{"formula": "K5RbBr6", "sg": "Cm", "xc": "r²SCAN", "Debye temperature derived from elastic moduli [K]": 163.1}
{"formula": "Ag₂In₂GeO₆", "sg": "#12", "xc": "r²SCAN", "Debye temperature derived from elastic moduli [K]": 300.1}
{"formula": "ordered Zn₀.₂Cd₀.₂Hg₀.₆S₀.₂Te₀.₈", "sg": "#8", "xc": "Stillinger-Weber (force field)", "Debye temperature derived from elastic moduli [K]": 167.5}
{"formula": "LaAuGa2", "sg": "Cmcm", "xc": "PBEsol", "Debye temperature derived from elastic moduli [K]": 265.6}
{"formula": "Cs₂Ca₂H₂ClF₃", "sg": "#69", "xc": "PET-MAD-S 1.6 (machine-learned potential)", "Debye temperature derived from elastic moduli [K]": 317.2}
{"formula": "NiAu₂Zn", "sg": "#99", "xc": "PBEsol", "Debye temperature derived from elastic moduli [K]": 201.1}
{"formula": "Ga₂Se₃S₂", "sg": "#8", "xc": "PET-MAD-S 1.6 (machine-learned potential)", "Debye temperature derived from elastic moduli [K]": 250.0}
{"formula": "ordered Ge₁.₅Si₁.₅N₄", "sg": "#9", "xc": "MACE-MPA-0 (machine-learned potential)", "Debye temperature derived from elastic moduli [K]": 714.9}
{"formula": "Y₂Fe₂CSn₂", "sg": "#12", "xc": "r²SCAN", "Debye temperature derived from elastic moduli [K]": 337.3}
{"formula": "ZrPdIn₂", "sg": "#123", "xc": "PBEsol", "Debye temperature derived from elastic moduli [K]": 281.5}
{"formula": "ordered K₀.₂₅Na₀.₇₅H", "sg": "#221", "xc": "CHGNet 0.3.0 (machine-learned potential)", "Debye temperature derived from elastic moduli [K]": 340.1}
{"formula": "Sr₃PSb", "sg": "#59", "xc": "PET-MAD-S 1.6+D3(BJ) (machine-learned potential)", "Debye temperature derived from elastic moduli [K]": 249.3}
{"formula": "Zn₂Ge₃O₈", "sg": "#12", "xc": "PBEsol", "Debye temperature derived from elastic moduli [K]": 426.7}
{"formula": "CsYLuBr7", "sg": "Amm2", "xc": "r²SCAN", "Debye temperature derived from elastic moduli [K]": 185.4}
{"formula": "ordered MgGe₀.₅Si₀.₅As₂", "sg": "#82", "xc": "PBEsol", "Debye temperature derived from elastic moduli [K]": 298.2}
{"formula": "Nb₂CoSi₂", "sg": "#71", "xc": "HSE06", "Debye temperature derived from elastic moduli [K]": 615.5}
{"formula": "InB2P2As", "sg": "P3m1", "xc": "PBEsol", "Debye temperature derived from elastic moduli [K]": 394.5}
{"formula": "VPd6Cu5", "sg": "Cmmm", "xc": "PBEsol", "Debye temperature derived from elastic moduli [K]": 349.1}
{"formula": "Cd₄LaGd₃Pd₈", "sg": "#221", "xc": "MACE-MPA-0 (machine-learned potential)", "Debye temperature derived from elastic moduli [K]": 165.3}
{"formula": "IrRhNi₂", "sg": "#119", "xc": "PBEsol", "Debye temperature derived from elastic moduli [K]": 448.6}
{"formula": "LiRaAgAs₂", "sg": "#22", "xc": "PBEsol", "Debye temperature derived from elastic moduli [K]": 254.4}
{"formula": "ordered Ba₀.₇₅Sr₀.₂₅Po", "sg": "#221", "xc": "HSE06", "Debye temperature derived from elastic moduli [K]": 152.1}
{"formula": "ordered AlAs₀.₆Sb₀.₄", "sg": "#44", "xc": "PET-MAD-S 1.6 (machine-learned potential)", "Debye temperature derived from elastic moduli [K]": 333.3}
{"formula": "Ba2Bi2O2Te3", "sg": "C2/m", "xc": "PBEsol", "Debye temperature derived from elastic moduli [K]": 182.5}